Simulation summary

Compound, Symmetry, System, Functional, Remark, Principal ⁶⁷Zn hyperfine value (smallest in size) [MHz], Principal ⁶⁷Zn hyperfine value (middle in size) [MHz], Principal ⁶⁷Zn hyperfine value (largest in size) [MHz]
wurtzite zinc oxide, -, "Ni-on-Zn substitution, charge +1, spin 3/2, about C3v symmetry, nucleus: Zn with 4 O at 1.95 to 2.04 Å, 3.22 Å from the atom with the most spin, mean of 3 alike", HSE06, the isotropic part lacks core polarization, -0.46, -0.94, -1.17
IGZO (InGaZnO4), "P2/m, no. 10", "Zn–Zn complex (Zn_Ga–Zn_Ga), Ga and Zn ordered in rows, charge +1, spin 3/2, about Cs symmetry, nucleus: Zn with 5 O at 1.96 to 2.07 Å, part of the defect, 2.0 Å from the atom with the most spin", HSE06, the isotropic part lacks core polarization, -12.4, -12.9, -13.3